formula  symmetry  theory  result
monoclinic MoS<sub>6</sub>V<sub>2</sub>  #12  r2SCAN+rVV10  elastic stiffness C46 28.8 GPa
monoclinic Cl<sub>9</sub>Na<sub>2</sub>O<sub>2</sub>Pr<sub>4</sub>  #11  r2SCAN meta-GGA  elastic stiffness C11 61.0 GPa; elastic stiffness C12 23.1 GPa; elastic stiffness C13 17.8 GPa; elastic stiffness C22 62.5 GPa; elastic stiffness C23 24.3 GPa; elastic stiffness C33 58.8 GPa
monoclinic AuBaMg<sub>3</sub>  #11  r2SCAN meta-GGA  elastic stiffness C44 11.9 GPa; elastic stiffness C55 19.2 GPa; elastic stiffness C66 8.6 GPa; elastic stiffness C15 0.0 GPa; elastic stiffness C25 -6.0 GPa; elastic stiffness C35 1.7 GPa
monoclinic RuTa<sub>5</sub>  #12  r2SCAN meta-GGA  elastic stiffness C46 5.6 GPa
Y3Ni4Si4  Immm  r2SCAN meta-GGA  elastic stiffness C44 56.9 GPa; elastic stiffness C55 68.3 GPa; elastic stiffness C66 59.4 GPa
monoclinic S<sub>5</sub>Sr<sub>6</sub>  #12  r2SCAN+rVV10  elastic stiffness C11 83.5 GPa; elastic stiffness C12 23.1 GPa; elastic stiffness C13 28.1 GPa; elastic stiffness C22 83.7 GPa; elastic stiffness C23 28.2 GPa; elastic stiffness C33 78.7 GPa
orthorhombic Rh<sub>2</sub>Sn  #62  r2SCAN meta-GGA  elastic stiffness C44 80.6 GPa; elastic stiffness C55 53.1 GPa; elastic stiffness C66 69.8 GPa
Lu2OsB6  Pbam  r2SCAN meta-GGA  elastic stiffness C11 529 GPa; elastic stiffness C12 77.7 GPa; elastic stiffness C13 98.6 GPa; elastic stiffness C22 530 GPa; elastic stiffness C23 92.0 GPa; elastic stiffness C33 465 GPa
Ac2Sn2O7  Fd-3m  r2SCAN meta-GGA  elastic stiffness C11 250 GPa; elastic stiffness C12 120 GPa; elastic stiffness C44 85.7 GPa
monoclinic P<sub>4</sub>S<sub>6</sub>  #11  r2SCAN+rVV10  elastic stiffness C44 6.1 GPa; elastic stiffness C55 7.1 GPa; elastic stiffness C66 8.9 GPa; elastic stiffness C15 0.9 GPa; elastic stiffness C25 2.9 GPa; elastic stiffness C35 -1.2 GPa
tetragonal HfIr<sub>2</sub>Sc  #139  r2SCAN meta-GGA  elastic stiffness C11 292 GPa; elastic stiffness C12 148 GPa; elastic stiffness C13 164 GPa; elastic stiffness C33 287 GPa; elastic stiffness C44 85.3 GPa; elastic stiffness C66 102 GPa
tetragonal AgGaS<sub>4</sub>Zn<sub>2</sub>  #121  r2SCAN meta-GGA  elastic stiffness C11 99.1 GPa; elastic stiffness C12 62.7 GPa; elastic stiffness C13 63.1 GPa; elastic stiffness C33 94.8 GPa; elastic stiffness C44 38.3 GPa; elastic stiffness C66 40.7 GPa
monoclinic Ca<sub>2</sub>CoO<sub>6</sub>Sb  #11  r2SCAN+U  elastic stiffness C44 102 GPa; elastic stiffness C55 70.2 GPa; elastic stiffness C66 85.4 GPa; elastic stiffness C15 0.7 GPa; elastic stiffness C25 -4.7 GPa; elastic stiffness C35 -0.5 GPa
monoclinic Al<sub>8</sub>GaPd<sub>2</sub>  #12  r2SCAN meta-GGA  elastic stiffness C11 201 GPa; elastic stiffness C12 69.6 GPa; elastic stiffness C13 67.6 GPa; elastic stiffness C22 136 GPa; elastic stiffness C23 68.8 GPa; elastic stiffness C33 217 GPa
tetragonal Ge<sub>2</sub>PdRuY  #119  r2SCAN meta-GGA  elastic stiffness C11 214 GPa; elastic stiffness C12 109 GPa; elastic stiffness C13 97.5 GPa; elastic stiffness C33 219 GPa; elastic stiffness C44 68.1 GPa; elastic stiffness C66 96.5 GPa
monoclinic AgBaErS<sub>3</sub>  #12  r2SCAN meta-GGA  elastic stiffness C11 106 GPa; elastic stiffness C12 35.0 GPa; elastic stiffness C13 41.1 GPa; elastic stiffness C22 112 GPa; elastic stiffness C23 45.5 GPa; elastic stiffness C33 103 GPa